Simulation summary

Formula & Space group & Theory & Result \\
\hline
PdTi$_{2}$V$_{2}$ & I4/mmm & DFT (r2SCAN) & volume-normalised absorption cross-section of a small spherical particle in water over 400–700 nm 13 μm²/μm³; volume-normalised absorption cross-section of a small spherical particle in water over 700–1350 nm 3.5 μm²/μm³ \\
Sc5Ga3Al & P63/mcm & DFT (r2SCAN) & electric field gradient (EFG) V$_{zz}$ at gallium nuclei -6.30 ×10²¹ V/m²; (V$_{xx}$ − V$_{yy}$)/V$_{zz}$ at the Ga site 0.01; magnitude of e²qQ/h at the Ga site 26.1 MHz; highest Ga NQR frequency 13.0 MHz; electric field gradient (EFG) V$_{zz}$ at aluminum nuclei -0.54 ×10²¹ V/m²; (V$_{xx}$ − V$_{yy}$)/V$_{zz}$ at the Al site 0.00 \\
BiLuTe$_{3}$ & R3m & r2SCAN+rVV10 shifted to the HSE06 gap & RI (long-wavelength limit) 3.75; optical permittivity ε$_{opt}$ 14.1; RI at 589 nm 4.56; long-wavelength Δn 0.127; Δn at 589 nm 0.267; absorption threshold for vertical transitions at α = 1 μm⁻¹ 1.42 eV \\
C$_{13}$H$_{6}$F$_{5}$NO$_{2}$ & P-1 & r2SCAN+rVV10 & electron effective mass 3.40 m_0 \\
C$_{2}$CoZr$_{4}$ & Cmcm & DFT (r2SCAN) & formation energy per atom -0.6 eV per atom \\
AcCsSSe & R3m & r2SCAN+rVV10 & electric field gradient (EFG) V$_{zz}$ at cesium nuclei -8.40 ×10²¹ V/m²; (V$_{xx}$ − V$_{yy}$)/V$_{zz}$ at the Cs site 0.00; magnitude of e²qQ/h at the Cs site 0.696 MHz; highest Cs NQR frequency 0.149 MHz; electric field gradient (EFG) V$_{zz}$ at actinium nuclei 14.4 ×10²¹ V/m²; (V$_{xx}$ − V$_{yy}$)/V$_{zz}$ at the Ac site 0.00 \\
CH$_{3}$O$_{4}$PZn & R-3 & r2SCAN+rVV10 & second-order elastic constant C$_{15}$ -1.0 GPa \\
Br$_{8}$K$_{2}$PuSn & P2/m & r2SCAN+rVV10 & electron density-of-states effective mass 7.5 m_0; effective conduction band density of states (300 K) 5.1e+20 cm⁻³; energy offset of the next same-spin conduction band 0.06 eV; hole effective mass 3.7 m_0; hole DOS effective mass 5.3 m_0; valence band effective density of states N$_{v}$ at 300 K 3.1e+20 cm⁻³ \\
BaF$_{4}$Pb & P4/mmm & DFT (r2SCAN) & energy separation between the two highest valence bands 1.39 eV \\
Ti4Rh5Pt4 & I4/m & DFT (r2SCAN) & elastic shear modulus 97.4 GPa; modulus of elasticity in tension 256 GPa; lateral contraction ratio ν 0.32; volumetric mass density 13 g cm⁻³; bulk modulus of elasticity 231 GPa; A$_{U}$ 0.56 \\
Sn$_{4}$Y$_{2}$Zr$_{3}$ & P2$_{1}$/c & DFT (r2SCAN) & bulk resistivity times mean free path along the axis where the product is largest 40.0 ×10⁻¹⁶ Ω m² \\
C$_{11}$H$_{14}$OS & P-1 & r2SCAN+rVV10 & electron density-of-states effective mass 6.8 m_0; effective conduction band density of states (300 K) 4.5e+20 cm⁻³; energy separation between the two lowest conduction bands 0.01 eV; hole effective mass 3.5 m_0; hole DOS effective mass 4.2 m_0; valence band effective density of states N$_{v}$ at 300 K 2.2e+20 cm⁻³ \\